Computed values

Within r²SCAN+U, Ti₃Mn₃Te₂O₁₆ (No. 8) is found to have a nearest neighbours (Ti–O) of 1.88 Å, a nearest neighbours (Te–O) of 1.89 Å and a nearest neighbours (Mn–O) of 1.90 Å.

Pu₂BaRb₂O₇ (No. 139) was studied in r²SCAN+U, where its largest spin moment within a sphere equals 2.66 μB and its best other order less best altermagnet equals -6.0 meV per magnetic atom.

Within DFT-r2SCAN, Ga₅Y₄Ge₂ (No. 10) is found to have a reflectance (450 nm) of 50 %, a reflectance (550 nm) of 48 %, a reflectance (633 nm) of 51 % and a reflectance (650 nm) of 51 %.

AgSrLiGeS₄ (No. 82) was studied in DFT-r2SCAN, where its field gradient Vzz (Sr) equals -1.27 ×10²¹ V/m², its field gradient's asymmetry (Sr) equals 0.00, its quadrupole coupling size (Sr) equals 9.36 MHz, its highest NQR line (Sr) equals 1.56 MHz, its field gradient Vzz (Ge) equals 1.06 ×10²¹ V/m² and its field gradient's asymmetry (Ge) equals 0.00.

Within DFT-r2SCAN, HfTi2AuC (P4/mmm) is found to have an interband ε2 (0.5 eV) of 18, an interband ε2 (0.75 eV) of 14, an interband ε2 (1 eV) of 20, an interband ε2 (1.25 eV) of 22, an interband ε2 (1.5 eV) of 21 and an interband ε2 (2 eV) of 21.

Within DFT-r2SCAN, Hf3AuC2 (P63/mmc) is found to have a width of hyperbolic range of 0.00 eV and a mean interband ε2 from 800 to 2500 nm of 28.

Within DFT-r2SCAN, Zn₃CdRb₂F₁₂ (No. 166) is found to have a volume of 15.4 Å³ per atom.

Ni₅SrSi₃ (No. 63) was studied in DFT-r2SCAN, where its resistivity times mean free path along worst axis equals 24.4 ×10⁻¹⁶ Ω m².

Within DFT-r2SCAN, PdIrV₂ (No. 123) (remark: metallic, and in good metals electrons carry most of the heat) is found to have a bulk over shear modulus of 1.93, a longitudinal sound speed of 5.50 km/s, a transverse sound speed of 3.04 km/s, a mean sound speed of 3.39 km/s, a Debye temperature of 419 K and a minimum lattice thermal conductivity of 1.1 W/(m K).

Within DFT-r2SCAN, Al₅Cr₂Zr (No. 139) is found to have a formation energy of -0.33 eV per atom.

Within r²SCAN+rVV10, C₁₆H₁₃NO₅ (No. 2) is found to have a mean Bader basin volume (C) of 9.6 Å³, a mean Bader basin volume (H) of 6.0 Å³, a mean Bader basin volume (O) of 15.9 Å³ and a mean Bader basin volume (N) of 6.6 Å³.

Within DFT-r2SCAN, IrRuYSi₂ (No. 119) is found to have a states at the Fermi level of 0.30 per eV per atom.

Within DFT-r2SCAN, K2PmPuO6 (Fm-3m) (remark: 4f levels left out) is found to have an energy above hull of 0.0 meV/atom, a density of 5.81 g/cm³ and a net moment without 4f moments of 0.00 μB per formula unit.

Within DFT-r2SCAN, Al₂CaGeO₆ (No. 148) is found to have an energy above hull of 75 meV/atom, a cohesive energy of 5.90 eV/atom and a density of 3.82 g/cm³.

Within DFT-r2SCAN, BaLaCo4As4 (P4/mmm) is found to have a states at the Fermi level per eV per atom of its element (Ba 5d) of 0.40, a states at the Fermi level per eV per atom of its element (La 5d) of 0.34, a states at the Fermi level per eV per atom of its element (La 4f) of 0.10, a states at the Fermi level per eV per atom of its element (Co 3d) of 0.74, a states at the Fermi level per eV per atom of its element (As 4s) of 0.036 and a states at the Fermi level per eV per atom of its element (As 4p) of 0.31.

C12H12ErNaO12 (C2221) was studied in r²SCAN+rVV10, where its mean Bader charge (Na) equals 0.91 e, its mean Bader charge (Er) equals 2.30 e, its mean Bader charge (H) equals 0.36 e, its mean Bader charge (C) equals 0.64 e and its mean Bader charge (O) equals -1.27 e.

Within DFT-r2SCAN, TiCo6Si6 (P6/mmm) is found to have a unscreened plasma energy of free electrons of 3.39 eV, a least unscreened plasma energy over polarisations of 2.14 eV, a lowest plasmon of 20.95 eV, a sunlight absorbed by an opaque piece of 47 %, a daylight through a 10 nm film of 35 % and a width of hyperbolic range of 0.19 eV.

Within r²SCAN+U, NpSr₂Rb₃O₆ (No. 12) is found to have a site moments (Np) of 1.88 μB.

NbLi₂O₃ (No. 12) was studied in DFT-r2SCAN, where its electrons per atom (filled shells, Nb 4d) equals 3.0, its band centre from the valence band top (filled shells, Nb 4d) equals -4.83 eV, its electrons per atom (filled shells, O 2p) equals 5.0 and its band centre from the valence band top (filled shells, O 2p) equals -4.97 eV.

Within DFT-r2SCAN, BaCuSe₂O₆ (No. 15) is found to have a bulk modulus of 43 GPa.

Within r²SCAN shifted to the HSE06 gap, Hg₂MgF₆ (No. 136) is found to have a refractive index at long wavelengths of 1.61, an electronic permittivity of 2.59, a refractive index at 589 nm of 1.63, a birefringence at long wavelengths of 0.030, a birefringence at 589 nm of 0.031 and a Abbe number of 37.

Al₄Fe₈U (No. 139) was studied in DFT-r2SCAN, where its permittivity at 633 nm (ε1) equals -7.9 and its permittivity at 633 nm (ε2) equals 22.

Within DFT-r2SCAN, IrV₂Ti₂ (No. 139) is found to have a mean Bader charge (Ti) of 1.18 e, a mean Bader charge (V) of -0.24 e and a mean Bader charge (Ir) of -1.87 e.

AlZn₅Au₅ (No. 2) was studied in DFT-r2SCAN, where its volume equals 16.4 Å³ per atom.

MnTaHf (No. 74) was studied in DFT-r2SCAN, where its interband ε2 (3 eV) equals 17 and its interband ε2 (5 eV) equals 9.8.

MnBa₂Te₃ (No. 63) was studied in r²SCAN+rVV10, where its electrons per atom (filled shells, Ba 5p) equals 6.0, its band centre from the valence band top (filled shells, Ba 5p) equals -12.79 eV, its electrons per atom (filled shells, Mn 3d) equals 5.4, its band centre from the valence band top (filled shells, Mn 3d) equals -2.77 eV, its electrons per atom (filled shells, Te 5s) equals 1.9 and its band centre from the valence band top (filled shells, Te 5s) equals -9.81 eV.

NiSmGe₃ (No. 65) was studied in DFT-r2SCAN, where its electrons per atom (filled shells, Sm 5d) equals 2.3, its band centre from the Fermi level (filled shells, Sm 5d) equals -2.79 eV, its electrons per atom (filled shells, Ni 3d) equals 8.9, its band centre from the Fermi level (filled shells, Ni 3d) equals -2.46 eV, its electrons per atom (filled shells, Ge 4s) equals 1.4 and its band centre from the Fermi level (filled shells, Ge 4s) equals -9.05 eV.

SrRbI₂Br (No. 123) was studied in r²SCAN+rVV10, where its electron effective mass equals 0.39 electron masses.

MnTiP (No. 189) was studied in DFT-r2SCAN, where its field gradient Vzz (Ti) equals -2.09 ×10²¹ V/m², its field gradient's asymmetry (Ti) equals 0.54, its quadrupole coupling size (Ti) equals 12.5 MHz, its highest NQR line (Ti) equals 2.59 MHz, its field gradient Vzz (Mn) equals -0.82 ×10²¹ V/m² and its field gradient's asymmetry (Mn) equals 0.02.

Nb₃SI₃Br₄ (No. 156) was studied in r²SCAN+rVV10, where its volume equals 27.9 Å³ per atom.

Within DFT-r2SCAN, LiCu2O3 (Pmmn) is found to have a nearest neighbours (Cu–O) of 1.83 Å and a nearest neighbours (Li–O) of 1.97 Å.

Within DFT-r2SCAN, Zn₅Ag₄Ti (No. 123) is found to have a field gradient Vzz (Ti) of 1.57 ×10²¹ V/m², a field gradient's asymmetry (Ti) of 0.00, a quadrupole coupling size (Ti) of 9.39 MHz and a highest NQR line (Ti) of 2.01 MHz.